First-principles data

Compound	Space group	Case	Functional	Remark	Result
orthorhombic AgAsSe	Pnma	-	HSE06 with spin-orbit coupling	-	calculated VBM–CBM gap 0.00 eV
monoclinic Sc5O2	C2/c	-	r²SCAN+rVV10	-	total magnetic moment per atom 0.00 μB per atom
LaMg6Ga2	P4/mmm	(112) surface	r2SCAN	on (112), next to La	Ea(H2(g) dissociative adsorption, r2SCAN) 0.02 eV; energy barrier for H2 dissociation from the molecularly adsorbed state (r²SCAN) 0.16 eV; energy of the H2 dissociation transition state with the r2SCAN functional 0.02 eV
monoclinic BiLaO4	C2/c	-	HSE06	-	average volume per atom 14.7 A^3/atom
rhombohedral Mg7TeBr12	R-3	-	r²SCAN+rVV10	-	total magnetic moment per atom 0.00 μB per atom
rhombohedral BiSn2Te	R-3m	-	r²SCAN+rVV10	-	total magnetic moment per atom 0.00 μB per atom
hexagonal Zr2B	P-6m2	-	r2SCAN	-	volumetric mass density 6.34 g cm⁻³; formation energy with respect to competing phases 21 meV/atom; cohesive energy per atom 6.37 eV atom⁻¹; electronic DOS g(EF) 0.52 per eV per atom
orthorhombic V2TiC3	Immm	(103) surface	r2SCAN	-	surface energy 1.47 J/m²
hexagonal Ti4GaN3	P63/mmc	-	r2SCAN	-	surface energy of the most stable facet and termination in the N-rich limit 1.97 J/m²; work function of the most stable termination of the lowest-energy surface in the N-rich limit 3.36 eV
orthorhombic LaGeSb	Cmcm	-	r²SCAN+rVV10	-	calculated VBM–CBM gap 0.00 eV
tetragonal MoNb4Sb4	I4/m	(120) surface	r2SCAN	-	surface energy 0.88 J/m²
triclinic V2Mg2O7	P-1	point defect v_O^{×}	r2SCAN	-	total magnetic moment change ΔM upon vacancy formation 2 μB